DFT results

InB2P3 (P3m1) | DFT (r2SCAN) (remark: without LO-TO splitting) | top optical phonon 818 cm-1